Simulation summary

crystal, symmetry, theory, volume per atom [Å³/atom]
CaAu7Ga2Sn2, Cmmm, r2SCAN meta-GGA, 20.1
monoclinic Sn2NpCs3Te6, C2/m, r2SCAN+rVV10, 39.7
orthorhombic AlIn2Pt2PdZr3, Amm2, r2SCAN meta-GGA, 18.9
orthorhombic ZnRh3La4, Pmm2, r2SCAN meta-GGA, 24.6
La4Zn2Al, R-3m, r2SCAN meta-GGA, 28.9
Mg2AuInS4, I-42m, r2SCAN meta-GGA, 23.4
Y6CuS4, Cmcm, r2SCAN meta-GGA, 22.7
elpasolite ErNaCs2Cl6, -, r2SCAN+rVV10, 29.7